Computed values

r2SCAN+rVV10 with HSE06 band edges predicts that a GaAs(100)/cubic PbTiO3(100) stack, fit 2 has a hole barrier from GaAs into PbTiO3 of 1.98 eV and an electron barrier from PbTiO3 into GaAs of 0.581 eV.

r2SCAN+rVV10 with HSE06 band edges predicts that a BeO(11-20)/Bi12SiO20(100) stack has a hole barrier from BeO into Bi12SiO20 of -1.10 eV and an electron barrier from Bi12SiO20 into BeO of 5.12 eV.

r2SCAN+rVV10 with HSE06 band edges gives an AlN(11-20)/Ga2AsP(100) [zincblende (110)] stack a hole barrier from AlN into Ga2AsP of -2.31 eV and an electron barrier from Ga2AsP into AlN of 1.58 eV.

r2SCAN+rVV10 with HSE06 band edges gives a BeSe(110)/InP(110) stack a hole barrier from BeSe into InP of -0.753 eV and an electron barrier from InP into BeSe of 1.20 eV.